With HSE06, we obtain for ScGaAlN3 (P3m1) a calculated band gap of 3.76 eV. Calculations on LaBiGa2O6 (I-42m) with PBEsol yield a CBM effective mass of 0.35 m_e. With PBEsol, we obtain for fluorite-type AuAl2 an elastic stiffness constant C44 of 52.72 GPa, a VRH Poisson's ratio of 0.339, an aggregate compressional wave velocity VP of 4.706 km s⁻¹, a transverse acoustic velocity vT in polycrystalline form of 2.321 km s⁻¹ and a θD^el of 295.8 K. In the lab, it shows a Debye temperature of 192 K (from 197Au recoil-free fraction, Mössbauer recoil-free fraction). Calculations on In2CH2 (I-4m2) with r2SCAN yield a harmonic average of the effective mass of holes over crystal directions of 0.320 m_e. Calculations on Ta2CSi (Pmmn) (at 3 GPa) with r2SCAN yield a calculated band gap of 0.00 eV. Calculations on C9Si7 (Pm) with WC (remark: doubtful: it includes the strain energy of another functional's geometry) yield an E_form of 0.41 eV atom⁻¹. With HSE06@PBE, we obtain for HfO2 (P-3m1) (applied [11-20]–[0001] shear of +5.4%) a calculated direct band gap of 6.696 eV. When unstrained HfO2 (phase not stated) is measured, the smallest direct gap is 5.9 eV. Calculations on ordered Mg0.5Zn0.5Se (R3m) (biaxially strained by +1.5% in the (0001) plane) with HSE06@PBE yield a calculated direct band gap of 2.597 eV.